{"compound": "ZnInGaO4", "space_group": "R3m", "system": "Se on O's site, ordered model, (1 Ga + 3 Zn)-coordinated O site, neutral, 1e20 defects/cm³", "method": "PBEsol (partly with r2SCAN force constants) + T-matrix and Boltzmann transport", "remark": "the same calculation in r2SCAN missed its lab check; the real, disordered material conducts heat much less well", "phonon thermal conductivity normal to the c-axis at 300 K [W/mK]": 19.2, "lattice thermal conductivity along the c axis at 300 K [W/mK]": 15.6}